Computed values

formula, space group, case, method, remark, result
Hf2S, P63/mmc, "Nb substituting for Hf, 1 in 16", GGA-PBEsol, -, DOS near EF (about ±0.4 eV) 0.532 states/eV per atom
Ga4Al2P3Sb2As, "R3, no. 146", -, PET-OMat-S (machine-learned potential), -, elastic-constant Debye temperature TD 333.3 K
Ba3SrAg, "Pm-3m, no. 221", -, HSE03, -, DOS near EF (about ±0.4 eV) 1.138 states/eV per atom
Sr3Zn2Sn2(010) slab, "Immm, no. 71", film thickness 12.0 Å, GGA-PBEsol, -, surface energy 0.8 J/m2
YFeB, P4/nmm, "neutral Y-on-Fe antisite, 24-atom cell", HISS, -, DOS near EF (about ±0.4 eV) 0.345 states/eV per atom; degree of spin polarisation around EF 6.90 %; total spin magnetic moment of the cell 13.76 Bohr magnetons; largest on-site spin moment 2.755 Bohr magnetons
SrIn5, P6/mmm, "(10-10) surface, 9.0 Å film", r2SCAN+rVV10, -, theoretical band-gap energy 0.0 eV
SrIrGe3, I4mm, "(100) surface, 13.3 Å film", SG4, -, theoretical band-gap energy 0.0 eV
Zn2GaPN4, Pmn21, -, r2SCAN meta-GGA, -, CBM effective mass 0.29 m0
CaNbO3, "R3c, no. 161", "iron incorporated on the calcium sublattice (FeCa), sublattice concentration 1/6", r2SCAN meta-GGA, "doubtful: the run may have ended in a false, metastable or unconverged electronic or spin state", DOS near EF (about ±0.4 eV) 0.340 states/eV per atom; degree of spin polarisation around EF -31.66 %; total spin magnetic moment of the cell 0.759 Bohr magnetons; largest on-site spin moment 3.154 Bohr magnetons
lithium tetraselenophosphate (Li3PSe4), "I-42m, no. 121", -, r2SCAN meta-GGA, -, photon energy at which the absorption coefficient reaches 10 μm⁻¹ 3.141 eV; R at 589 nm 17.88 %; RI at 589 nm 2.466; 589 nm extinction coefficient 0.000; RI at 193 nm 2.420; 193 nm extinction coefficient 0.693
TiRuRhAl, "F-43m, no. 216", "gallium incorporated on the aluminum sublattice (GaAl), sublattice concentration 1/8", vdW-DF-cx, doubtful: it includes the strain energy of another functional's geometry, substitutional energy 0.5 eV
Ti5IrGa2(100) slab, "I4/mmm, no. 139", film thickness 11.3 Å, HSE06 hybrid DFT, -, DOS near EF (about ±0.2 eV) 0.658 states/eV per atom
La2Pt4Al3Sn, "P-4m2, no. 115", "zinc incorporated on the aluminum sublattice (ZnAl) (4-fold site), Zn doping level: 6.67%", DFT-LDA, -, DOS near EF (about ±0.4 eV) 0.604 states/eV per atom
Sc6PAs5, "C2/m, no. 12", -, PET-OMat-S (machine-learned potential), -, lowest Γ-point phonon frequency excluding acoustic modes (imaginary reported as negative) 118.5 cm⁻¹
Pd8Au(100) slab, "I4/mmm, no. 139", film thickness 4.1 Å, HSE06 hybrid DFT, doubtful: it includes the strain energy of another functional's geometry, surface energy 1.5 J/m2
TiVSi4(001) slab, "C2/m, no. 12", film thickness 14.2 Å, HSE06 hybrid DFT, doubtful: it includes the strain energy of another functional's geometry, surface energy 1.4 J/m2
Ba4Hf2ZrTiS12, "I4mm, no. 107", -, r2SCAN meta-GGA, -, direction-averaged hole mass mh (harmonic mean) 0.591 m0
TaNb6Mo2(100) slab, "C2/m, no. 12", film thickness 4.9 Å, GGA-PBEsol, -, surface energy 2.9 J/m2
Zr2Ti2N3(110) slab, "C2/m, no. 12", film thickness 9.0 Å, r2SCAN+rVV10+SOC, -, work function 3.3 eV
perovskite InCrO3(100) slab, -, film thickness 10.7 Å, r2SCAN+rVV10, not the ground state, net spin moment 0.6 μ_B/atom
Sc3RuPd2, P4/mmm, "neutral Ru vacancy, 24-atom cell, from the pure elements", PET-MAD-S 1.6 (machine-learned potential), -, E_f 2.0 eV
OsTe2, -, "(010) film, about 13 Å thick", MVS, -, valence band maximum below the vacuum level 5.2 eV
LaNiGeN, "P4/nmm, no. 129", -, DFT-LDA, -, DOS near EF (about ±0.4 eV) 0.451 states/eV per atom
Co3RuNi2Ga6, "I4mm, no. 107", -, TM, -, DOS near EF (about ±0.4 eV) 0.414 states/eV per atom; degree of spin polarisation around EF 12.31 %; largest on-site spin moment 0.518 Bohr magnetons
In3AlSb3As, "Pm, no. 6", -, PET-OMAD-S (machine-learned potential), -, ΔEf -0.1 eV/atom
TiNb2Mo4Al, "R-3m, no. 166", "neutral aluminum antisite on the niobium site (AlNb), periodic cell with 32 atoms", r2SCAN meta-GGA, -, mean radial displacement of the defect's first coordination shell (positive outward) -0.013 Å; largest atomic shift in the host crystal 0.267 Å
Ba2Zn2O2SeTe, "P3m1, no. 156", -, r2SCAN+D3(BJ)-ATM, -, V/N 24 Å³/atom
NbRhNi2(001) slab, "Pmmn, no. 59", film thickness 9.2 Å, HSE06 hybrid DFT, doubtful: it includes the strain energy of another functional's geometry, surface energy 2.8 J/m2
Cu5AsSe6, "C2/m, no. 12", -, GGA-PBEsol, -, DOS near EF (about ±0.4 eV) 0.470 states/eV per atom
ordered Ge0.125Si0.875, "Pmm2, no. 25", -, HSE06 hybrid DFT, -, theoretical largest gap near EF 0.823 eV; theoretical occupied-unoccupied gap 0.823 eV
LiRuO3, P21/m, "(001) surface, 7.1 Å film", HSE06 hybrid DFT, -, theoretical band-gap energy 0.0 eV
Na2MgSnSe4(100) slab, "I-4, no. 82", film thickness 17.2 Å, DFT-LDA, -, theoretical band-gap energy 1.4 eV